First-principles data

Compound & Symmetry & Case & Method & Result \\
\hline
beta-vanadium(V) oxide & - & [100] axis strained by +2.4%, remaining dimensions unchanged & r2SCAN+D3(BJ) & average nearest-neighbor distance ⟨d$_{NN}$⟩ 1.690 angstrom; distance from oxygen to the closest atom in its first coordination shell 1.560 angstrom; longest O–X distance (X = first-shell neighbor) 1.874 angstrom \\
NbGa & Cmcm & - & r²SCAN & crystallographic density D$_{x}$ 8.196 g/cm^3; average nearest-neighbor distance ⟨d$_{NN}$⟩ 2.539 angstrom; a 3.544 angstrom; lattice constant b 9.926 angstrom; c-axis length 3.746 angstrom; mean Nb-site bond distance (CN = 11) 2.909 angstrom \\
Pb2Sn3HgSe6 & Cm & - & rVV10 & direction-averaged hole mass m$_{h}$ (harmonic mean) 0.338 mₑ \\
MoN2 & P63/mmc & -2.4% uniaxial strain along [11-20] & r²SCAN & lowest zone-center optical phonon frequency (negative if imaginary) 160.2 cm-1; Tr(κ$_{L}$)/3 at 300 K 129.8 W/mK; κ$_{L}$ (⊥ c, 300 K) 128.9 W/mK; lattice thermal conductivity in the c direction at 300 K 131.5 W/mK; isotopically pure lattice thermal conductivity κ$_{pure}$ at 300 K, averaged over x, y and z 183.3 W/mK \\